DFT results

gas-phase reaction CH3CH2CH2CH3 → 2 C2H5 by r²SCAN+rVV10//PBE0-D3(BJ) -> reaction enthalpy at 298 K 328.3 kJ/mol
gas-phase reaction HfCp2Cl2 + Si(NH2)4 → Hf(NHSi(NH2)3)CpCl2 + CpH, second reactant: a molecular model of an amino group; surface modeled: silicon nitride by PBE0-D3(BJ)//ωB97X-D3(BJ) (remark: not checked against measurements; the new group bends back onto the metal, which a surface may not allow) -> reaction enthalpy at 298 K 8.5 kJ/mol
homogeneous gas-phase silylation step Rh(CH2CHCH2)(CO)2 + Si2H6 → Rh(SiH3)(CO)2 + SiH3CH2CHCH2 by PW6B95-D3(BJ)//ωB97X-D3(BJ) (remark: not checked against measurements) -> reaction enthalpy at 298 K 56.6 kJ/mol
the gas-phase reaction HfCl4 + cyclo[OSiH2OSiH2OSiH2OSiH2] → Hf(OSiH2OSiH2OSiH2OSiH2Cl)Cl3, second reactant: a molecular model of a siloxane ring of four Si; surface modeled: silica by PBE0-D3(BJ)//ωB97X-D3(BJ) (remark: not checked against measurements; the new group bends back onto the metal, which a surface may not allow) -> reaction enthalpy at 298 K -25.2 kJ/mol
gas-phase reaction ZnMe(NEt2) → ZnMe(NHEt) + C2H4 by ωB97M-V//PBE0-D3(BJ) (remark: not checked against measurements) -> reaction enthalpy at 298 K 81.3 kJ/mol, Gibbs energy of reaction at 298 K and 1 bar 30 kJ/mol, Gibbs energy of reaction at 500 K and 1 bar -6 kJ/mol, Gibbs energy of reaction at 700 K and 1 bar -42 kJ/mol
gas-phase reaction HfEt4 + H2S → HfEt3(SH) + C2H6 by r²SCAN-D4//PBE0-D3(BJ) (remark: not checked against measurements) -> reaction enthalpy at 298 K -155.1 kJ/mol
gas-phase reaction ZnMe(NiPr2) → ZnMe(NHiPr) + propene by CCSD(T)//PBE0-D3(BJ) (remark: not checked against measurements) -> reaction enthalpy at 298 K 78.0 kJ/mol
gas-phase ligand exchange Ir(C2H4)2Cp + AlCl3 → Ir(C2H4)2Cl + AlCpCl2 by PBE0-D3(BJ)//ωB97X-D3(BJ) (remark: not checked against measurements) -> reaction enthalpy at 298 K 159.7 kJ/mol
gas-phase abstraction reaction of ZnCl2 with SiCl3 to give ZnCl and SiCl4 by CCSD(T)//ωB97X-D3(BJ) -> reaction enthalpy at 298 K -18.3 kJ/mol
bimolecular gas-phase exchange WOF4 + AlCl3 → WOClF3 + AlCl2F by PBE0-D3(BJ)//ωB97X-D3(BJ) (remark: not checked against measurements) -> reaction enthalpy at 298 K 1.6 kJ/mol
gas-phase abstraction Pt(MeCp)(CH3)3 + H → Pt(MeCp)(CH2)(CH3)2 + H2 by PW6B95-D3(BJ)//ωB97X-D3(BJ) (remark: the same calculation in ωB97M-V missed its lab check on transition metals' reaction enthalpies) -> reaction enthalpy at 298 K -17.7 kJ/mol
gas-phase abstraction reaction of Al(C2H5)3 with CH3 to give Al(CH3CH)(C2H5)2 and CH4 by r²SCAN-D4//ωB97X-D3(BJ) -> reaction enthalpy at 298 K -53.3 kJ/mol